Simulation summary

Q: What does HISS give for the (110) surface of HfO2 (Pca21) (3.6 Å film)?
A: The electron affinity is 1.63 eV.
In experiments on HfO2 (phase not stated), the electron affinity is 2.5 eV.

Task: estimate the N12-SX result for CdAl4As4Se(11-20) (R3m) (6.1 Å film).
Answer: electron affinity 4.63 eV

Q: What does DFT-r2SCAN give for ordered Sr0.2Ca0.8O(010) (C2/m) (5.1 Å film)?
A: The electron affinity is 1.46 eV.

Q: What does HSE06@PBE give for the (11-20) surface of Tl3AsSe3 (thallium arsenic selenide) (R3m) (14.7 Å film)?
A: The electron affinity is 3.44 eV.

Q: What does r2SCAN+D3(BJ) give for a sheet of PtS2 (R-3m) (2 layers)?
A: The electron affinity is 4.74 eV.

Task: estimate the DFT (LDA) result for Na4AgI5(11-20) (R-3m) (4.5 Å film).
Answer: electron affinity 2.37 eV

Q: What does TASK give for a sheet of SiBiTe3 (P-31m) (2 layers)?
A: The electron affinity is 3.30 eV.

Q: What does r2SCAN+D3(BJ)-ATM give for the (010) surface of In5AsSb4 (Cm) (6.8 Å film)?
A: The electron affinity is 4.36 eV.

Task: estimate the DFT-PBEsol result for the (100) surface of MgTl2SiTe4 (I-42m) (16.7 Å film).
Answer: electron affinity 4.55 eV

Q: What does DFT-r2SCAN give for an ultrathin sheet of CrPO5?
A: The electron affinity is 5.67 eV.

Task: estimate the vdW-DF2 result for the (010) surface of Cd4HgS3Se2 (R3m) (8.4 Å film).
Answer: electron affinity 4.46 eV

Task: estimate the optB88-vdW result for Rb2TiF5(100) (Immm) (10.0 Å film).
Answer: electron affinity 1.43 eV